Simulation summary

| Crystal | System | Functional | Remark | Surface stress f<sub>xx</sub> (x along the 6.20 Å cell edge, tensile > 0) [N/m] | Surface stress in the in-plane direction orthogonal to the 6.20 Å edge of the surface cell (positive values tensile) [N/m] | Shear surface stress along the 6.20 Å cell edge (absolute value) [N/m] |
|---|---|---|---|---|---|---|
| free-standing wurtzite (P6_3mc) AlN(10-10) slab with 6 cation layers | (2×1) surface cell of 31 Å², 2 H<sub>2</sub>O adsorbed per side | r2SCAN+rVV10 | not checked against measurements | 1.14 | 0.40 | 0.00 |